Computed values

SnSiO4 (#109) | PBEsol (remark: doubtful: the cell and its end members may not have kept one structure) | energy of mixing from SiO2 and SnO2 in the P42/mnm structure: 129.2 meV/atom